Computed values

1. Al4NPAs2 [Pmm2]: DFT-LDA density of states within about 0.2 eV of the Fermi level 0.203 states/eV per atom